First-principles data

TlCoPaS3 (Cmcm), T/K = 300 | r2SCAN (remark: metallic, and in good metals electrons carry most of the heat; the lattice part leaves out scattering by electrons, so may be too high) | lattice thermal conductivity: 0.88 W/(m K) | isotopically pure lattice thermal conductivity: 0.90 W/(m K) | lattice thermal conductivity in 100 nm grains: 0.80 W/(m K) | lattice thermal diffusivity: 0.54 mm²/s | isochoric heat capacity: 1.65 MJ/(m³ K) | heat capacity weighted anharmonic linewidth percent of frequency: 5.2
BaPd2S4 (P21/m), at 600 K | r2SCAN | lattice thermal conductivity (a): 1.4 W/(m K) | lattice thermal conductivity (b): 1.9 W/(m K) | lattice thermal conductivity (c): 1.1 W/(m K)
LaNiBi (F-43m), at 300 K | r2SCAN | lattice thermal conductivity: 3.4 W/(m K) | isotopically pure lattice thermal conductivity: 3.4 W/(m K) | lattice thermal conductivity in 100 nm grains: 2.8 W/(m K) | lattice thermal diffusivity: 2.1 mm²/s | isochoric heat capacity: 1.61 MJ/(m³ K) | heat capacity weighted anharmonic linewidth percent of frequency: 2.0
Zn2P2Se6 (R-3), T/K = 300 | r2SCAN+rVV10 | lattice thermal conductivity: 1.1 W/(m K) | isotopically pure lattice thermal conductivity: 1.1 W/(m K) | lattice thermal conductivity in 100 nm grains: 0.85 W/(m K) | lattice thermal diffusivity: 0.63 mm²/s | isochoric heat capacity: 1.67 MJ/(m³ K) | heat capacity weighted anharmonic linewidth percent of frequency: 6.6
Li2CoSnS4 (Pc), T/K = 300 | r2SCAN | lattice thermal conductivity: 8.4 W/(m K) | isotopically pure lattice thermal conductivity: 8.6 W/(m K) | lattice thermal conductivity in 100 nm grains: 4.2 W/(m K) | lattice thermal diffusivity: 4.9 mm²/s | isochoric heat capacity: 1.72 MJ/(m³ K) | heat capacity weighted anharmonic linewidth percent of frequency: 1.1
Mg4Te3S (Pmm2), at 300 K | r2SCAN+rVV10 | lattice thermal conductivity: 7.9 W/(m K) | isotopically pure lattice thermal conductivity: 8.2 W/(m K) | lattice thermal conductivity in 100 nm grains: 4.0 W/(m K) | lattice thermal diffusivity: 6.2 mm²/s | isochoric heat capacity: 1.27 MJ/(m³ K) | heat capacity weighted anharmonic linewidth percent of frequency: 0.86
HfSeS (P3m1), T/K = 300 | r2SCAN+rVV10 | lattice thermal conductivity: 10 W/(m K) | isotopically pure lattice thermal conductivity: 11 W/(m K) | lattice thermal conductivity in 100 nm grains: 5.4 W/(m K) | lattice thermal diffusivity: 6.4 mm²/s | isochoric heat capacity: 1.62 MJ/(m³ K) | heat capacity weighted anharmonic linewidth percent of frequency: 3.1
Ca3In2As4 (Pnnm), T/K = 600 | r2SCAN+rVV10 | lattice thermal conductivity: 1.0 W/(m K) | isotopically pure lattice thermal conductivity: 1.0 W/(m K) | lattice thermal conductivity in 100 nm grains: 0.89 W/(m K) | lattice thermal diffusivity: 0.65 mm²/s | isochoric heat capacity: 1.61 MJ/(m³ K) | heat capacity weighted anharmonic linewidth percent of frequency: 4.9
Na2Cr2TiS6 (C2/m), T/K = 300 | r2SCAN | lattice thermal conductivity: 3.2 W/(m K) | isotopically pure lattice thermal conductivity: 3.3 W/(m K) | lattice thermal conductivity in 100 nm grains: 2.5 W/(m K) | lattice thermal diffusivity: 1.7 mm²/s | isochoric heat capacity: 1.93 MJ/(m³ K) | heat capacity weighted anharmonic linewidth percent of frequency: 2.3
γ-Ca2GeO4, T/K = 600 | r2SCAN | lattice thermal conductivity (a): 2.6 W/(m K) | lattice thermal conductivity (b): 4.0 W/(m K) | lattice thermal conductivity (c): 4.1 W/(m K)
Gd2Si2O7 (P2_1/c), T/K = 300 | r2SCAN | lattice thermal conductivity (a): 4.3 W/(m K) | lattice thermal conductivity (b): 4.3 W/(m K) | lattice thermal conductivity (c): 4.7 W/(m K)
Ra2ScO3F (I4mm), T/K = 600 | r2SCAN | lattice thermal conductivity (a): 2.6 W/(m K) | lattice thermal conductivity (b): 2.6 W/(m K) | lattice thermal conductivity (c): 1.4 W/(m K)